First-principles data

indium bismuth selenide In2BiSe (space group Imma) by DFT-PBEsol -> density of states within about 0.4 eV of the Fermi energy 0.440 states/eV per atom, arithmetic mean of the Voigt and Reuss shear moduli 16.84 GPa, isotropic Young's modulus in the Voigt–Reuss–Hill (VRH) scheme 45.68 GPa, highest Γ-point phonon frequency of the simulation cell 138.8 1/cm, νH 0.357, longitudinal sound velocity vl (polycrystalline) 3.094 km/s